Computed values

crystal & system & method & remark & mean bond distance from O to its 4 nearest-neighbor cations at the surface where the vacuum level is higher [Å] & average Bader charge of 4-fold cation-coordinated oxygen at the higher-vacuum-level surface [e] & mean d(cation–OH) for OH bonded to 2 cations on the face with higher E_vac [Å] & average partial charge (Bader) on OH attached to 2 cations on the face where the vacuum level is higher [e] \\
\hline
a free-standing (001) film of 2 cation layers cut from tetragonal (P42/nmc) Hf0.5Zr0.5O2 & indexed on a 3.6 × 3.6 × 5.2 Å cell, Hf and Zr in alternate planes, with 2 H2O taken up on each face per 26 Å² cell & r2SCAN+rVV10 & not checked against measurements; it may have no barrier to the lower form; sensitive to the arrangement of H; only metastable & 2.21 & -1.32 & 2.21 & -0.68 \\